Computed values

r2SCAN predicts that NiAs-type PtSb (112̄0) has a work function Φ of 4.71 eV.